DFT results

| Crystal | System | Method | Remark | Result |
|---|---|---|---|---|
| oxygen-vacancy–sulfur complex near the interface of an amorphous Al2O3 film on amorphous InGaZnO4 | within non-crystalline Al2O3, 0.6 Å from interface no. 1 | TASK | one site in one model; one charge is only metastable; the glass itself may hold the carrier; includes a wider rearrangement of the stack; its depth differs with its charge; the same calculation in HSE06 missed its lab check | (+5/+4) charge transition level above the VBM of amorphous InGaZnO4 -0.51 eV |
| interstitial O near the interface of amorphous HfO2 on amorphous InGaZnO4 | 6.1 Å into the amorphous InGaZnO4 from interface 1, bonded to 1 In + 1 O + 1 Zn at charge 0, bonded to 3 Ga + 1 In at charge -2 | r²SCAN | one site in one model; one charge is only metastable; the glass itself may hold the carrier; the same calculation in HSE06 missed its lab check | (0/-1) charge transition level above the VBM of amorphous InGaZnO4 1.52 eV |
| near-interface oxygen vacancy in a-SiO2/a-InGaZnO4, structural model 2 | within non-crystalline SiO2, 1.7 Å from interface no. 1 | TASK | one site in one model; one charge is only metastable; includes a wider rearrangement of the stack; the same calculation in HSE06 missed its lab check | (0/-1) charge transition level above the VBM of amorphous InGaZnO4 3.51 eV |